| Compound | Symmetry | Functional | Remark | Result |
|---|---|---|---|---|
| tetragonal Y₂MgCu₂ | P4/mbm | r2SCAN meta-GGA | - | a-axis thermal pressure coefficient at 300 K 2.5 MPa/K; thermal pressure coefficient along the b axis at 300 K 2.5 MPa/K; thermal pressure slope ∂Pth/∂T along c at 300 K 2.9 MPa/K |
| brenkite (Ca₂(CO₃)F₂) | - | r2SCAN meta-GGA | - | highest polar LO phonon frequency 1569 1/cm |
| cubic Zr₂Ni₂₁B₆ | Fm3̄m | r2SCAN meta-GGA | - | high-energy cut-off of the phonon spectrum 70 meV |
| orthorhombic Rb₂As₃ | Fmmm | r²SCAN with spin–orbit coupling | The undoped crystal's own electrons and holes change the coefficient by 10 μV/K or more up to 10¹⁸ per cm³ at 600 K and up to 10¹⁹ at 900 K, and the second set's often at heavier doping and lower temperature too. Those values hang on the gap, and on giving electrons and holes the same relaxation time. r2SCAN usually makes a gap too narrow. HSE06 gives these bands a gap of 0.93 eV | undoped Seebeck coefficient α at 600 K (scattering rate ∝ DOS) 385 uV/K; undoped Seebeck coefficient α at 900 K (scattering rate ∝ DOS) 294 uV/K |